Calculated properties

* a-Si3N4 with 4.3 NH2/nm² and 4.3 NH/nm², reaction N-H* + Zr(NMe2)4 → N-Zr(NMe2)3* + HNMe2 (Zr(NMe2)4 = tetrakis(dimethylamido)zirconium), 1.16 nm² of surface per supercell: r2SCAN+rVV10 (remark: crowded by its periodic images; one patch of a glass that a learned potential made; the slab has a lower form) H–N separation at the saddle point for the bond that forms 1.29 Å, Zr–N separation at the saddle point for the bond that forms 2.60 Å, d_TS(N–H) of the bond cleaved in the reaction 1.30 Å, d_TS(Zr–N) of the bond cleaved in the reaction 2.36 Å, lower limit on the imaginary-mode wavenumber at the TS 928 cm-1, ZPE correction to the transition-state energy, relative to the separated reactants 0.06 eV
* amorphous indium gallium zinc oxide with an atomic ratio of In:Ga:Zn = 3:1:1, Zn atom (bonded to 4 O at 1.95 to 2.09 Å), undefected host, quenched structure no. 4: LAK on r2SCAN geometries (remark: such values missed their lab check; a learned potential made the glass) ⁶⁷Zn quadrupolar coupling constant C_Q 20.3 MHz
* B–O bond scission via acidic hydrolysis with H3O⁺(aq) in the BF2–OSi(OH)3 cluster model of borosilicate glass, 3 additional explicit water molecules, 1 M etchant, associative mechanism: r2SCAN-D4/SMD//B3LYP-D4 (remark: this method missed its lab check; no saddle was found, so a constrained structure stands in for it; probably too high, as the hydronium must stay beside the bond) Gibbs free energy of TS3 (B-O bond cleavage and H transfer) relative to the separated reactants at 25 °C 41.9 kJ/mol
* amorphous Ga-Zn oxide (Ga:Zn = 1:5), Zn atom (neighbours O at 1.93, 1.99 and 2.01 Å; nearest metal Zn at 2.81 Å; 2.44 Å from the defect) at an O vacancy holding one H (charge 0; as H on metal; the missing O was bonded to 5 Zn; nearest metals Zn at 2.0 Å, Zn at 2.2 Å, Zn at 2.2 Å, Zn at 2.4 Å and Zn at 2.4 Å): LAK on r2SCAN geometries (remark: a learned potential made the glass; it may ionize in a larger cell; this form is never the stable one in HSE06) s-projected atomic spin population (PAW sphere) 0.049 electrons, l = 1 projected spin population in the atom's PAW augmentation sphere 0.043 electrons, n_d↑ − n_d↓ in the atom's PAW sphere 0.013 electrons
* non-polar orthorhombic (Pbcn) ZrO2 with Sc on 6.25% of the cation sites and F on 3.12% of the anion sites, stress-free, one quasi-random Zr30Sc2O62F2 cell: r2SCAN+rVV10 cell volume per cation 36.66 Å^3
* reaction Rh(CH3C(O)CHC(CH2)O)(acac)2* → Rh(acac)2* + CH3C(O)CHC(CH2)O* on Si-terminated MnP-type RhSi(011) (axes b < a < c), acac: acetylacetonate: r2SCAN+rVV10//rev-vdW-DF2 (remark: the same calculation in rev-vdW-DF2 missed its lab check; the barrier may be too low, as DFT didn't follow the whole path; the saddle is mainly another motion than the bond's breaking) activation energy from the adsorbed reactant 1.30 eV
* N_O in amorphous In-Ga-Zn-O (In:Ga:Zn = 10:1:1), 4-fold O site, pre-defect In–O distances 2.09/2.15/2.26/2.42 Å: HISS (remark: a learned potential made the glass; not checked against measurements, and a related check on crystals missed; one site in one model) energy of reaction of ½N2 with the oxygen vacancy of charge 0 to give a filled site of charge -1 (Fermi level at the bottom of the conduction band, negative if energetically favourable) 0.31 eV, energy of reaction of ½N2 with the oxygen vacancy of charge +2 to give a filled site of charge -1 (Fermi level at the bottom of the conduction band, negative if energetically favourable) -0.26 eV
* Pca2₁ ZrO2 with 18.8% Sn on the cation sites, zero pressure, single Zr26Sn6O64 SQS realization, uniform (no nucleation or domain walls) switching through the tetragonal phase: r2SCAN+rVV10 (remark: this method missed its lab check; real films switch at far lower fields) intrinsic coercive field for forward switching, from the steepest slope of the energy path 11.2 MV/cm, E_c (intrinsic, max. path slope, backward) 8.2 MV/cm